At the PET-OMAD-S (machine-learned potential) level, the (001) surface of TaSi2 (Fddd) (8.7 Å film) shows a γ_surf of 2.22 J/m2. At the PBEsol level, A15 Nb3Al (Pm-3n) shows a DOS within ~0.4 eV of E_F of 1.259 states/eV per atom. According to PBEsol, Ti3Ni4 (R-3) has a DOS within ~0.4 eV of E_F of 0.906 states/eV per atom. At the r²SCAN+D3(BJ) level, Be2BrCl3 (Cm) shows an E_form of -1.56 eV atom⁻¹. At the r²SCAN level, Hf4ZrC4N (Imm2) shows a volumetric mass density of 11.62 g/cm^3, a mean nearest-neighbour distance of 2.287 Å, an a of 3.274 Å, a b-axis lattice constant of 4.620 Å, a c-axis length of 16.38 Å and an average distance from N to its 6 nearest neighbors of 2.324 Å. According to PBEsol, CoCuAl (110) (F-43m) (7.7 Å film) has a γ_surf of 0.74 J/m2. At the LDA level, β-HfNI shows a calculated E_g of 0.85 eV. At the r²SCAN level, a neutral Zn monovacancy in ZnGeN2 (R-3m) (28-atom cell) (remark: doubtful: the moment doesn't fit the electron count, so bands are partly filled on this k-mesh) shows a cell spin magnetic moment of 1.124 Bohr magnetons and a max. atomic spin moment m_s of 0.067 Bohr magnetons. According to PBE, a neutral Co-on-Fe antisite (next to 2 Co and 10 Ni) in Fe3CoNi8 (Cmmm) (24-atom cell, from the pure elements) has a defect formation enthalpy ΔH_f of 0.45 eV. At the PBE+D3(BJ) level, As incorporated on the Se sublattice (site 1 of 3) in InGa3Se3S (P3m1) (1 in 12) (remark: doubtful: the moment doesn't fit the electron count, so bands are partly filled on this k-mesh) shows a cell spin magnetic moment of 0.556 Bohr magnetons and a max. atomic spin moment m_s of 0.054 Bohr magnetons. At the PET-OMat-S (machine-learned potential) level, CoNi3GeSi3 (Pm) shows an elastic-constant Debye temperature T_D of 459.6 K. According to r²SCAN+rVV10, cubic perovskite RbMgF3 (Pm-3m) has a calculated max. energy gap near E_F of 8.367 eV and a calculated electronic gap between occupied and empty levels of 8.367 eV. According to PBE+D3(BJ), a sheet of GaSBr (Pmmn) (2 layers) has a cleavage energy E_cl of 0.26 J/m2. According to PBE+D3, Mg3H2Cl4 (100) (I4/mmm) (3.6 Å film) has an IP of 7.29 eV. At the PBE level, monoclinic Cr5Te8 (C2/m) shows a DOS within ~0.4 eV of E_F of 0.391 states/eV per atom, a spin polarization P close to the Fermi level of 61.64 % and a max. atomic spin moment m_s of 3.046 Bohr magnetons. At the PBEsol level, Co substituting for Ni (site 1 of 5) in Fe3PtNi8 (Pmmm) (12.5% Co) shows an a of 3.569 Å, a b-axis lattice constant of 3.534 Å, a c-axis length of 10.51 Å, an avg. dopant–NN distance (12 neighbors) of 2.471 Å and a volume change per atom of -0.149 %. According to PBEsol+D3(BJ), In2Ga2AlAs3P2 (Cm) (remark: doubtful: it includes the strain energy of another functional's geometry) has a mixing enthalpy with respect to Cm In2Ga2AlP5 and Cm In2Ga2AlAs5 of 5.920 meV/atom. According to PBE, InGa2Al4PAs6 (Cm) has an average distance from Ga to its 4 nearest neighbors of 2.476 Å and an average distance from In to its 4 nearest neighbors of 2.619 Å. According to PBEsol, VGe2Sb (11-20) (R3m) (5.4 Å film) (remark: doubtful) has a minimum interatomic distance of 2.263 Å. According to EAM (force field), WCu5 (P6_322) has a frequency of the lowest Γ-point optical mode (negative values denote imaginary frequencies) of -36.83 cm⁻¹. According to LDA, tetragonal rutile VO2 (100) (4.5 Å film) has a DOS within ~0.2 eV of E_F of 0.964 states/eV per atom. At the PBEsol level, Ag substituting for Cu in LiYCu4 (F-43m) (1 in 16) shows a substitution energy E_sub of 0.13 eV. At the non-SCC DFTB (tight binding) level, CSi2 (P-3m1) (remark: doubtful: it relaxed to a cell whose proportions differ from the given one's by over 8%) shows a volume of 15.3 Å^3/atom. At the r²SCAN level, Li3In (110) (Fm-3m) (7.0 Å film) (remark: doubtful) shows a DOS within ~0.2 eV of E_F of 0.396 states/eV per atom.